Calculated properties

Formula	Theory	Shortest nearest-neighbor distance across the interface [angstrom]	Dipole potential step across the interface [eV]
hexagonal AcBr3(11-20) with a tetragonal TaTe4(100) overlayer	r2SCAN+rVV10	3.40	0.17